First-principles data

[HSE06 hybrid DFT] w-aluminium nitride, Ca_Al–Y_Al, charge +1, spin 1, about Cs symmetry, nucleus: N with 4 Al at 1.85 to 1.90 Å, 2.79 Å from the atom with the most spin, mean of 2 alike: ¹⁴N isotropic hyperfine coupling constant = 1.97 MHz, ¹⁴N dipolar HFCC A_dip (A∥ = A_iso + 2A_dip) = 1.80 MHz, local spin population from Voronoi analysis = 0.062 electrons, s-projected spin magnetization within the atom's PAW sphere = 0.002 electrons, p-orbital spin population in the atom's PAW sphere = 0.047 electrons
[HSE06 hybrid DFT] Si2N2O (Cmc21), F on O's site next to P on Si's site, charge +1, spin 1/2, about C1 symmetry, nucleus: N with 1 P at 1.64 Å and 2 Si at 1.76 to 1.77 Å, 1.64 Å from the atom with the most spin: ¹⁴N isotropic hyperfine coupling constant = 15.4 MHz, ¹⁴N dipolar HFCC A_dip (A∥ = A_iso + 2A_dip) = 5.65 MHz, e²Qq/h (¹⁴N) = -2.71 MHz, nuclear quadrupole coupling asymmetry η = 0.68, local spin population from Voronoi analysis = 0.099 electrons, s-projected spin magnetization within the atom's PAW sphere = 0.006 electrons
[PBEsol on HSE06 geometries] h-boron nitride, B_N, at the measured lattice, charge +1, spin 1/2, about C1 symmetry, nucleus: N with 3 B at 1.44 to 1.47 Å, 2.56 Å from the atom with the most spin (remark: the state is in doubt): ¹⁴N isotropic hyperfine coupling constant = 12.0 MHz, ¹⁴N dipolar HFCC A_dip (A∥ = A_iso + 2A_dip) = 3.50 MHz, e²Qq/h (¹⁴N) = -0.22 MHz, local spin population from Voronoi analysis = 0.057 electrons
[HSE06 hybrid DFT] hexagonal gallium mononitride, Ca_Ga–Fe_Ga, charge -1, spin 5/2, about Cs symmetry, nucleus: N with 1 Fe at 1.89 Å, 2 Ga at 1.89 to 1.90 Å and 1 Ca at 2.23 Å, 1.89 Å from the atom with the most spin: ¹⁴N isotropic hyperfine coupling constant = 6.24 MHz, ¹⁴N dipolar HFCC A_dip (A∥ = A_iso + 2A_dip) = -0.90 MHz, e²Qq/h (¹⁴N) = -1.90 MHz, nuclear quadrupole coupling asymmetry η = 0.54, local spin population from Voronoi analysis = 0.244 electrons, s-projected spin magnetization within the atom's PAW sphere = 0.013 electrons